Calculations on a sulfur atom occupying a fluorine lattice site in monoclinic TiLiF₅ (C2/c) (Wyckoff position 4e (0, 0.93, 0.25), at the chemical potential limit most favorable to the defect) with r2SCAN with HSE06 band edges (remark: further charges may be stable) yield a ΔEf(q = +3) with the Fermi energy at the VBM of -8.35 eV, a ΔEf(q = +2) with the Fermi energy at the VBM of -4.30 eV, a ΔEf(q = +1) with the Fermi energy at the VBM of -1.24 eV, a ΔEf(q = 0) with the Fermi energy at the VBM of 2.25 eV and a ΔEf(q = -1) with the Fermi energy at the VBM of 6.55 eV.

Calculations on a bromine atom occupying a selenium lattice site in orthorhombic NbK₃Se₄ (Pnma) (Wyckoff 8d, x = 0.17, y = 0.57, z = 0.95, optimal growth conditions for forming this defect) with r2SCAN+rVV10 with HSE06 band edges (remark: further charges may be stable) yield a ΔEf(q = +1) with the Fermi energy at the VBM of -0.17 eV, a ΔEf(q = 0) with the Fermi energy at the VBM of 1.58 eV and a ΔEf(q = -1) with the Fermi energy at the VBM of 4.39 eV.

Calculations on a boron atom occupying an oxygen lattice site in B-Ta₂O₅ (Wyckoff site 8f, x = 0.11, y = 0.45, z = 0.97, optimal growth conditions for forming this defect) with r2SCAN with HSE06 band edges (remark: further charges may be stable) yield a ΔEf(q = -3) with the Fermi energy at the VBM of 17.85 eV.

Calculations on interstitial As in GeAs2O4 (P21/c) (in the growth that favours it most) with r2SCAN with HSE06 band edges (remark: further charges may be stable) yield a ΔEf(q = -3) with the Fermi energy at the VBM of 9.45 eV.